First-principles data

[r2SCAN+rVV10] OH-covered a-SiO2 with 4.1 OH nm⁻², reaction O-H* + O-Hf(MeCp)2(OMe)* → (O)2Hf(MeCp)2* + MeOH (later ligand exchange; following O-H* + Hf(MeCp)2Me(OMe) → O-Hf(MeCp)2(OMe)* + CH4; the grafted Hf is bonded to one O of the surface), 1.45 nm² cell (remark: one patch of a glass that a learned potential made): TS distance between the H and O atoms that become bonded = 1.24 angstrom, TS distance between the Hf and O atoms that become bonded = 2.55 angstrom, TS bond length of the O–H bond that is cleaved = 1.14 angstrom, TS bond length of the Hf–O bond that is cleaved = 2.15 angstrom, lower-bound estimate of the transition structure's imaginary frequency = 112 1/cm